Calculated properties

Task: estimate the r²SCAN result for rhombohedral Ti-Zn compound TiZn4 (space group R-3m, No. 166).
Answer: shear modulus μ 45 GPa and elastic modulus (E) 118 GPa

Q: What does r²SCAN give for tetragonal Sr-Rh compound Sr2Rh (space group I4/m, No. 87)?
A: The shear modulus μ is 14 GPa and the elastic modulus (E) is 37 GPa.

Task: estimate the r²SCAN result for WMoSi4 (space group P4/mmm).
Answer: shear modulus μ 202 GPa and elastic modulus (E) 468 GPa

Task: estimate the r2SCAN+rVV10 result for tetragonal lithium aluminum tin sulfide (LiAlSnS4) (space group I-4, No. 82).
Answer: shear modulus μ 18 GPa and elastic modulus (E) 45 GPa

Task: estimate the r²SCAN result for orthorhombic zinc platinum oxide (Zn2PtO4) (space group Imma, No. 74).
Answer: shear modulus μ 57 GPa and elastic modulus (E) 153 GPa

Q: What does r²SCAN give for orthorhombic YBiGaSbO7 (space group Ima2, No. 46)?
A: The shear modulus μ is 81 GPa and the elastic modulus (E) is 207 GPa.

Task: estimate the r2SCAN+rVV10 result for rhombohedral lithium gallium tin phosphide (LiGa3SnP4) (space group R3m, No. 160).
Answer: shear modulus μ 31 GPa and elastic modulus (E) 79 GPa

Task: estimate the r²SCAN result for orthorhombic lanthanum iridium silicide (La2IrSi) (space group Amm2, No. 38).
Answer: shear modulus μ 18 GPa and elastic modulus (E) 49 GPa